First-principles data

Task: estimate the MACE-MPA-0 (machine-learned potential) result for lanthanum oxyselenide [P-3m1].
Answer: heat of formation -3.24 eV/atom

Task: estimate the PET-MAD-S 1.6 (machine-learned potential) result for Li2CuAlAs2 [R3m].
Answer: V/N 17.6 A^3/atom

Task: estimate the r²SCAN+rVV10 result for a 2D sheet of SnSSe [C2/m] (2-layer stack).
Answer: ionization energy 6.41 eV

Q: What does DFT (PBEsol) give for sulfur substituting for nitrogen (site 3 of 3) in HfTi<sub>4</sub>N<sub>5</sub> [R-3m] (5% S-doped)?
A: The mean density of states in a window of roughly ±0.4 eV centred on E<sub>F</sub> is 0.396 states/eV per atom.

Task: estimate the vdW-DF-C09 result for nitrogen substituting for oxygen (next to 1 Hf and 2 Zr) in HfZr<sub>2</sub>TiO<sub>8</sub> [Cmmm] (sublattice concentration 1/16).
Answer: M<sub>tot</sub> per cell 1 μB and maximum local spin moment 0.611 μB

Q: What does DFT (PBE) give for the anatase-type zirconia(110) surface [I4<sub>1</sub>/amd] (7.0 Å slab)?
A: The ionization energy is 5.77 eV.

Task: estimate the DFT (PBE) result for TiHfCN [P4/mmm].
Answer: heat of formation -1.33 eV/atom

In experiments on NiSi (Pnma), the work function is 4.82 eV.
Q: What does DFT (PBE) give for the MnP-type nickel monosilicide(001) surface (8.3 Å slab)?
A: The E<sub>vac</sub> − E<sub>F</sub> is 4.25 eV.